Simulation summary

## Al5P3S3 (#25)
r²SCAN results
largest longitudinal component of the piezoelectric stress tensor in any direction: 0.22 C m⁻²
maximum longitudinal piezoelectric coefficient d33*: 2.9 pC/N
highest shear-mode piezoelectric charge coefficient: 7.0 pC/N
magnitude of the hydrostatic piezoelectric strain constant: 0.3 pC/N
largest longitudinal open-circuit electric field per unit uniaxial stress: 41.2 mV m/N
maximum k_t²: 0.6 %

## Ga4GeSb2Se (#121)
r²SCAN+rVV10 and r²SCAN results
largest longitudinal component of the piezoelectric stress tensor in any direction: 0.42 C m⁻²
maximum longitudinal piezoelectric coefficient d33*: 4.7 pC/N
highest shear-mode piezoelectric charge coefficient: 8.4 pC/N
magnitude of the hydrostatic piezoelectric strain constant: 0.0 pC/N
largest longitudinal open-circuit electric field per unit uniaxial stress: 30.6 mV m/N
maximum k_t²: 1.0 %

## MgAs4 (#92)
r²SCAN results
largest longitudinal component of the piezoelectric stress tensor in any direction: 0.00 C m⁻²
maximum longitudinal piezoelectric coefficient d33*: 0.0 pC/N
highest shear-mode piezoelectric charge coefficient: 3.1 pC/N
magnitude of the hydrostatic piezoelectric strain constant: 0.0 pC/N
largest longitudinal open-circuit electric field per unit uniaxial stress: 0.0 mV m/N
maximum k_t²: 0.0 %

## ZnBeS2 (Pna21)
r²SCAN results
largest longitudinal component of the piezoelectric stress tensor in any direction: 0.06 C m⁻²
maximum longitudinal piezoelectric coefficient d33*: 0.5 pC/N
highest shear-mode piezoelectric charge coefficient: 1.1 pC/N
magnitude of the hydrostatic piezoelectric strain constant: 0.5 pC/N
largest longitudinal open-circuit electric field per unit uniaxial stress: 7.7 mV m/N
maximum k_t²: 0.0 %